[HISS] V_O defect in amorphous In-La oxide, In/La = 5/1, site-averaged value (remark: a learned potential made the glass; leaves out levels buried in the valence band, so may be too shallow; some of its traps are shallow in r2SCAN, and may ionise in a larger cell): E_KS − E_CBM for the filled defect level, q = 0 = -1.44 eV
[HSE06] H_i in a-In-Si-O (In:Si = 14:1), site-averaged value (remark: a learned potential made the glass; not checked against measurements; leaves out levels buried in the valence band, so may be too shallow; some of its traps are shallow in r2SCAN, and may ionise in a larger cell): filled Kohn-Sham defect level relative to the conduction band minimum, charge -1, as a hydroxyl beside two trapped electrons = -0.56 eV
[HISS] an O vacancy in amorphous In-Sb oxide (In:Sb = 5:1), mean over sites (remark: a learned potential made the glass; leaves out levels buried in the valence band, so may be too shallow; some of its traps are shallow in r2SCAN, and may ionise in a larger cell): E_KS − E_CBM for the filled defect level, q = 0 = -1.49 eV
[HSE06] H_i in a-In-Ta-O (In:Ta = 5:1), site-averaged value (remark: a learned potential made the glass; not checked against measurements; leaves out levels buried in the valence band, so may be too shallow; some of its traps are shallow in r2SCAN, and may ionise in a larger cell): filled Kohn-Sham defect level relative to the conduction band minimum, charge -1, as a hydroxyl beside two trapped electrons = -0.96 eV
[HSE06] oxygen vacancy (V_O) in amorphous indium gallium tin oxide with In:Ga:Sn = 1:1:1, site-averaged value (remark: a learned potential made the glass; probably too shallow; leaves out levels buried in the valence band, so may be too shallow; some of its traps are shallow in r2SCAN, and may ionise in a larger cell): E_KS − E_CBM for the filled defect level, q = 0 = -1.28 eV
[HSE06 (relaxed in HSE06)] O vacancy occupied by a single H atom in amorphous In-Al-Zn-O (In:Al:Zn = 3:1:2), site-averaged value (remark: a learned potential made the glass; not checked against measurements; leaves out levels buried in the valence band, so may be too shallow; some of its traps are shallow in r2SCAN, and may ionise in a larger cell): E_KS − E_CBM for the filled defect level, q = -1 = -0.87 eV
[r2SCAN] an O vacancy in amorphous In-Nb oxide (In:Nb = 5:1), mean over sites (remark: a learned potential made the glass; probably too shallow; leaves out levels buried in the valence band, so may be too shallow; some of its traps are shallow in r2SCAN, and may ionise in a larger cell): E_KS − E_CBM for the filled defect level, q = 0 = -0.76 eV